- orthorhombic ordered Ge0.7Si0.3 [Imm2, #44]: PBEsol G_VRH 53.95 GPa, polycrystalline Young's modulus (Hill) 130.8 GPa, VRH Poisson's ratio 0.212, H_V (empirical estimate) 8.147 GPa, longitudinal wave velocity of the polycrystalline aggregate 5.728 km s⁻¹
- trigonal Zn8S3SeTe4 [P3m1, #156]: PBEsol G_VRH 26.36 GPa, polycrystalline Young's modulus (Hill) 68.78 GPa, elastic constant C11 95.02 GPa, elastic constant C12 42.41 GPa, elastic constant C13 34.14 GPa
- monoclinic HgZnCd3Se4Te [Cm, #8]: Stillinger-Weber (force field) G_VRH 26.79 GPa, polycrystalline Young's modulus (Hill) 68.99 GPa, highest Γ-point phonon frequency of the simulation cell 297.0 1/cm, mixing energy relative to Cd3Hg2Se4Te and Cd3Zn2Se4Te in the Cm structure 1.542 meV/atom, VRH Poisson's ratio 0.288, longitudinal wave velocity of the polycrystalline aggregate 3.800 km s⁻¹
- monoclinic SrGeAs2O8 [C2/m, #12]: MACE-MPA-0 (machine-learned potential) G_VRH 41.08 GPa, polycrystalline Young's modulus (Hill) 100.8 GPa, VRH Poisson's ratio 0.227, longitudinal wave velocity of the polycrystalline aggregate 5.165 km s⁻¹, isotropic aggregate V_S 3.070 km s⁻¹, Debye temperature from elastic constants 420.9 K